Computed values

At the LAK level, tetragonal SrZn2InSi (I4mm) shows a density of states within about 0.2 eV of the Fermi level of 0.210 states/eV per atom. According to rVV10, orthorhombic PdAuIn (Imma) has a density of states within about 0.2 eV of the Fermi level of 0.259 states/eV per atom. According to hybrid DFT (HSE06), rock-salt InSe has a density of states within about 0.2 eV of the Fermi level of 0.454 states/eV per atom and a mean Fermi velocity of 9.002 10⁵ m/s. According to DFT (PBEsol), tetragonal MgCeSn (I4/mmm) has a density of states within about 0.2 eV of the Fermi level of 2.813 states/eV per atom, a spin polarisation near the Fermi level of 75.53 %, a shear modulus (Hill average) of 34.13 GPa, a Young's modulus (Hill average) of 85.16 GPa, an elastic constant C11 of 96.56 GPa and an elastic constant C12 of 50.96 GPa. According to hybrid DFT (HSE06), monoclinic Y4BNS2 (P2/m) has a density of states within about 0.2 eV of the Fermi level of 0.145 states/eV per atom. According to optPBE-vdW, tetragonal YPd6Sb (P4/mmm) has a density of states within about 0.2 eV of the Fermi level of 0.448 states/eV per atom. At the vdW-DF-cx+U level, trigonal EuMn2Sb2 (P-3m1) (remark: not the ground state) shows a density of states within about 0.2 eV of the Fermi level of 1.105 states/eV per atom, a spin polarisation near the Fermi level of -42.14 % and a largest spin moment on one atom of 6.723 μB. According to MVS, hexagonal LaHgSi (P63/mmc) has a density of states within about 0.2 eV of the Fermi level of 0.676 states/eV per atom.